| formula | symmetry | theory | median of the energy distribution of optical transitions [eV] |
|---|---|---|---|
| Al$_5$H$_9$ | I4mm, #107 | HSE06+BSE | 4.885 |